{"compound": "Al₃LuMgS₄Te₃", "space_group": "P3̄m1, trigonal", "method": "HSE06+D3", "volume per atom [Å3/atom]": 25.1}
{"compound": "BaHMo₃OS₃", "space_group": "P2₁/m, monoclinic", "method": "r²SCAN", "E_f [eV per atom]": -1.28}
{"compound": "MgZn4Se5", "space_group": "Pmn21", "system": "ion: Mn2+", "method": "r2SCAN+U, scaled to measurement", "Eem(Mn²⁺) from r²SCAN+U [eV]": 1.76}
{"compound": "Mg₅PbPd₅Rh", "space_group": "P4/nmm, tetragonal", "system": "(001) surface plane", "method": "r²SCAN", "remark": "on (001), S nearest to Pb, H to Rh", "ΔE‡_diss from H₂S(g) (r²SCAN) [eV]": 0.36, "energy barrier for H₂S dissociation from the molecularly adsorbed state (r²SCAN) [eV]": 0.52, "r2SCAN TS energy for H₂S dissociation relative to the gas-phase molecule and clean surface [eV]": 0.36}